When Zn_Ti in a-TiSi (mean over sites) is calculated with RPBE on r²SCAN geometries (remark: not checked against measurements; a learned potential made the glass), the substitution energy (against bulk Zn and bulk Ti) is 1.35 eV.
We ran r2SCAN on an O atom (bonded to 3 In; 2.62 Å from the defect) at an O vacancy with one H 3.7 Å away (charge +1; as H on metal; the missing O was bonded to 3 In and 1 Zn; the metals nearest to the vacant site are Zn at 1.6 Å, In at 2.1 Å, In at 2.6 Å, Zn at 3.0 Å and In at 3.0 Å) in In-Ga-Zn oxide (amorphous, 5:1:3 metal atomic ratio) (remark: not checked against measurements; a learned potential made the glass; without the cell's charged background, about 0.2 eV higher per unit of positive charge; with the core hole its sign may differ) and found that its initial-state O 1s binding-energy shift (relative to its element's mean in the defect-free film) is -0.55 eV and its initial-state O 1s binding-energy shift (relative to the same atom without the defect) is -0.19 eV.
When an O atom (bonded to 4 In; 3.17 Å from the defect) at an O vacancy (charge +2; the missing O was bonded to 2 In and 1 Ga; nearest metals Ga at 2.1 Å, In at 2.2 Å, In at 2.3 Å, In at 3.2 Å and Zn at 3.3 Å) in In-Ga-Zn oxide (amorphous, 3:1:1 metal atomic ratio) is calculated with LAK on r²SCAN geometries (remark: such values missed their lab check; a learned potential made the glass; includes a lasting rearrangement of the glass), the quadrupole coupling C_Q of ¹⁷O is 1.35 MHz.
We ran HSE06 on the S_C–V_Si complex in 4H-carborundum [P6_3mc, #186] (on the hexagonal site of Si and the quasi-cubic site of C, net spin 1 μB at charge +1 and 2 μB at charge 0) (remark: the spin is unsure; may be a broken-symmetry spin state; such values missed their lab check) and found that its relaxation energy (charge +1, from the geometry of charge 0) is 0.37 eV, its Huang Rhys factor (charge +1, from the geometry of charge 0) is 5.8, its effective phonon energy (charge +1, along the +1/0 configuration coordinate) is 56 meV, its relaxation energy (charge 0, from the geometry of charge +1) is 0.29 eV, its Huang Rhys factor (charge 0, from the geometry of charge +1) is 4.6 and its effective phonon energy (charge 0, along the +1/0 configuration coordinate) is 52 meV.
We ran PBE0-D3(BJ)//ωB97X-D3(BJ) on the gas-phase oxidative addition WCp2 + GeH4 → WH(GeH3)Cp2 (remark: the same calculation in ωB97M-V missed its lab check on activation energies; spin-contaminated; strong spin-orbit coupling is left out) and found that its activation enthalpy at 298 K (from separated reactants, singlet path) is 19.0 kJ/mol.
When an ordered monolayer of the carboxylic acid C13H26O2 (R-COOH → RCOO* + H*, R = dodecyl, H* on a surface anion) on bare (1-102) surface of α-Al2O3 is calculated with rev-vdW-DF2 (remark: not checked against measurements; a small difference, which magnifies errors), the reaction energy per added molecule (on going from 2.74 to 4.11 per nm², negative if favourable) is -4.2 eV.
We ran HSE06 on Sc on Hf's site next to Ti on Hf's site in HfO2 [Pca21] (charge 0, spin 1/2, about C1 symmetry, nucleus: O with 1 Ti at 2.03 Å, 1 Hf at 2.30 Å and 1 Sc at 2.38 Å, with the most spin) (remark: a lower, rearranged state exists; the electron may be partly the host's own) and found that its net p spin on the atom (in its PAW sphere) is 0.676 electrons.
We ran PBEsol on the band of the O-H stretch of weakly hydrogen-bonded OH bonded to Si (the lower in wavenumber of 2 such; one mode per cell) at the reacting site before the step Mg-O-H* + Hf(NMe2)4 → Mg-O-Hf(NMe2)3* + HNMe2 (earlier: MgCp2 binds at O-H and loses Cp as CpH, then H2O replaces the grafted group's Cp with OH, releasing CpH) on Q³ α-cristobalite SiO2(101) surface (4.9 SiOH nm⁻²) (1.6 nm² cell) (remark: other bonds also changed, which the equation doesn't show) and found that its mean length of the stretching bonds is 0.988 Å.
We ran RPBE//rev-vdW-DF2 on the reaction AlH(CH3)2* → AlH(CH3)* + CH3* on Al-terminated RuAl(100) precovered with 11.2 CO per nm² (1.07 nm² cell) (remark: the layer rearranges into a higher form than its reference, and a lower one may exist; the barrier may be too low, as DFT didn't follow the whole path) and found that its energy of the transition state relative to the gas-phase reactant is 3.36 eV.
When the elementary step *Al(N(CH3)2)2Cl → *Al(N(CH3)2)2 + *Cl over the Al-terminated NiAl (100) facet is calculated with harmonic transition-state theory on rev-vdW-DF2 (remark: this method missed its lab check on barriers), the log10 of the forward rate constant in s⁻¹ (200 °C) is 6.5, the log10 of the forward rate constant in s⁻¹ (300 °C) is 7.9, the log10 of the forward rate constant in s⁻¹ (400 °C) is 8.9, the log10 of the backward rate constant in s⁻¹ (300 °C, per site at unit coverages) is 9.0 and the log10 of the reaction probability per collision from the gas (300 °C) is 0.0.
When the pre-reactive complex for the protonolysis reaction BCl3 + CH3CH2OH → BCl2OCH2CH3 + HCl in the gas phase (singlet) is calculated with PBE0-D3(BJ)//ωB97X-D3(BJ) (remark: not checked against measurements), the enthalpy at 298 K relative to the separated reactants is -54.1 kJ/mol.
When the band of the umbrella of CH3 bonded to C (mixed with the antisymmetric deformation of CH3 bonded to C; one mode per cell) at the reacting site after the step Pt(MeCp)Me3 → Pt(MeCp)Me2* + Me* on bare Ir(111) surface (1.0 nm² cell) is calculated with r²SCAN+rVV10 (remark: other bonds also changed, which the equation doesn't show; the product may have lower forms), the share of the named motion in the band is 74 %.
When gaseous SnCl(OEt) (name: chloro(ethoxo)tin) is calculated with G0W0@ωB97X-D3(BJ)//ωB97X-D3(BJ) (remark: not checked against measurements), the binding energy of occupied level 2 (counted from the highest, with levels of like energy grouped) is 10.4 eV, the binding energy of occupied level 3 (counted from the highest, with levels of like energy grouped) is 10.8 eV, the binding energy of occupied level 4 (counted from the highest, with levels of like energy grouped) is 11.5 eV, the binding energy of occupied level 5 (counted from the highest, with levels of like energy grouped) is 13.3 eV, the binding energy of occupied level 6 (counted from the highest, with levels of like energy grouped) is 13.9 eV and the binding energy of occupied level 7 (counted from the highest, with levels of like energy grouped) is 14.8 eV.
We ran ωB97X-D3(BJ) on an intermediate of the gas-phase protolysis Ti(N(CH3)2)3Cp + HI → Ti(N(CH3)2)2CpI + HN(CH3)2 (singlet, whose only reacting bonds are the old Ti-N and the new H-N) and found that its H-N distance (bond that the reaction forms) is 1.05 Å and its H-N Mayer bond order (bond that the reaction forms) is 0.79.
When amorphous Ti30Si45O25 (melt-quenched) is calculated with PBEsol (remark: its elements have begun to separate, so it may depend on the cell's size; a learned potential made the glass), the density of states at the Fermi level is 0.44 states/(eV atom).
When a Zn atom (neighbours O at 1.92, 1.92, 2.03 and 2.23 Å; nearest metal In at 3.08 Å; 2.61 Å from the defect) at an O vacancy (charge +2; the missing O was bonded to 1 In, 1 Ga and 2 Zn; nearest metals In at 2.2 Å, Zn at 2.3 Å, Ga at 2.5 Å, Zn at 2.6 Å and In at 3.6 Å) in In-Ga-Zn oxide (amorphous, 3:2:1 metal atomic ratio) is calculated with LAK on r²SCAN geometries (remark: such values missed their lab check; a learned potential made the glass; includes a lasting rearrangement of the glass), the quadrupole coupling C_Q of ⁶⁷Zn is 43.7 MHz and the field-gradient asymmetry η is 0.69.
We ran r2SCAN on an O atom (bonded to 3 Ga; 2.77 Å from the defect) at an O vacancy (charge 0; the missing O was bonded to 1 In and 3 Ga; nearest metals Ga at 1.5 Å, Ga at 2.0 Å, Ga at 2.4 Å, In at 2.5 Å and Ga at 3.2 Å) in In-Ga-Zn oxide (amorphous, 1:4:1 metal atomic ratio) (remark: such values missed their lab check; a learned potential made the glass) and found that its quadrupole coupling C_Q of ¹⁷O is 5.23 MHz and its field-gradient asymmetry η is 0.21.
When the etch step (*N)2(*NH)Si(NH2) + H2O(g) → (*N)2(*NH)Si(OH) + NH3(g) (H2O replacing NH2) on amorphous Si3N4 with 4.3 NH2 and 4.3 NH per nm² (at the Si that starts bonded to N at 1.71, N at 1.71, N at 1.81 and N at 1.85 Å, whose 1.71 Å bond breaks, 1.16 nm² cell) is calculated with RPBE//r²SCAN+rVV10 (remark: r2SCAN+rVV10 missed its lab check on barriers; its edge-sharing tetrahedra may be unusually reactive; one patch of a glass that a learned potential made; one site of one small amorphous model; other bonds change too; the surface is metastable, as it has a lower form), the activation barrier (from the adsorbed state) is 1.58 eV.
We ran LAK on r²SCAN geometries on an O atom (bonded to 4 In; 3.04 Å from the defect) (the higher in coupling of 2 such) at an O vacancy holding one H (charge +1; as H on metal; the missing O was bonded to 4 In; nearest metals In at 2.0 Å, In at 2.4 Å, In at 2.5 Å, In at 2.6 Å and In at 3.4 Å) in In2O3 (amorphous) (remark: such values missed their lab check; a learned potential made the glass) and found that its quadrupole coupling C_Q of ¹⁷O is 1.96 MHz.
When the S_N–S_N complex in wurtzite aluminium nitride (charge 0) is calculated with r2SCAN (remark: such values missed their lab check), the initial-state N 1s binding-energy shift from the perfect crystal (one atom 4.5 Å from the defect's centre) is -0.18 eV and the initial-state N 1s binding-energy shift from the perfect crystal (one atom 5.1 Å from the defect's centre) is 0.46 eV.
When an ordered alloy with Zn on 1 of 16 Ge sites in Ge (germanium) [Fd-3m, #227] (neutral Ge15Zn cell of symmetry F-43m, in tension along [111], other stresses relaxed) is calculated with r2SCAN, the transverse strain (along [1-10], at 15% tensile strain) is -2.2 %, the transverse strain (along [1-10], at 17.5% tensile strain) is -2.4 %, the transverse strain (along [1-10], at 20% tensile strain) is -2.7 % and the transverse strain (along [1-10], at 22.5% tensile strain) is -3.0 %.
We ran ωB97M-V/C-PCM//B3LYP-D4 on aqueous HF-assisted peracetic acid oxidation of the Ge-H bond of GeH2(SiH3)-H, a cluster model for SiGe (3 further explicit waters, etchant at 1 mol/L, its parts already together, one-step oxidation) (remark: this method missed its lab check) and found that its Gibbs energy of the reactant complex relative to the separated reactants (25 °C) is 33.9 kJ/mol and its Gibbs energy of the product complex relative to the separated reactants (25 °C) is -337.6 kJ/mol.
When the dissociative step Si2Cl6* → 2 SiCl3* on the Si-terminated TaSi2(10-12) slab precovered to 17.7 Ta nm⁻² (1.53 nm² cell) is calculated with r²SCAN+rVV10//rev-vdW-DF2 (remark: the same calculation in rev-vdW-DF2 missed its lab check on clean surfaces' barriers; the layer has a lower arrangement that the search missed; only an estimate, as no saddle converged; a reactant or product has no intact minimum), the energy of the transition state relative to the gas-phase reactant is -1.61 eV.
We ran HSE06 on an interfacial Ge dangling bond (Si₂Ge back-bonds) at SiO2 on unstrained Si0.25Ge0.75(001) (0.9 Å into the Si0.25Ge0.75 from interface 1, total charge 0, reaction: Ge• + HF → Ge-F + H) (remark: one path at one site in one model; the released atom ends up bonded, not free; an end point may not be fully relaxed; the products have a lower arrangement; not checked against measurements) and found that its energy of the final state relative to the neutral dangling bond alone and HF in the gas is 0.32 eV.